Computed values

An In atom (bonded to 5 O; 3.90 Å from the defect) at interstitial H (charge -1; as H on metal; nearest metals Ga at 1.7 Å, In at 2.0 Å, In at 2.4 Å, In at 3.2 Å and Ga at 3.4 Å) in a-InGaZnO4 at a low density of 4.75 g/cm³ was studied in HSE06 on r2SCAN geometries (remark: such values missed their lab check, which had only other elements; a learned potential made the glass; usually not the lowest form at this charge), where its nuclear quadrupole interaction constant C_Q(¹¹⁵In) equals -191 MHz.